Simulation summary

[GFN1-xTB (tight binding)] Cu₄Br₃Cl (Pm3̄m): volume = 19.1 Å³/atom